Simulation summary

formula, space group, method, result
tetragonal Sc2Co, I4/mcm, r2SCAN meta-GGA, m_spin(Sc) 0.00 μB; m_spin(Co) 0.87 μB
ScNi2, Fd-3m, rev-vdW-DF2, m_spin(Sc) 0.00 μB; m_spin(Ni) 0.00 μB